{"formula": "amorphous Ga-Zn oxide (Ga:Zn = 5:1)", "case": "Ga atom (bonded to 6 O at 1.89 to 2.11 Å), defect-free, quenched sample 5", "xc": "DFT-r2SCAN", "remark": "such values missed their lab check; a learned potential made the glass", "⁷¹Ga quadrupolar coupling constant C_Q [MHz]": 17.7, "asymmetry parameter η of the electric field gradient tensor": 0.26}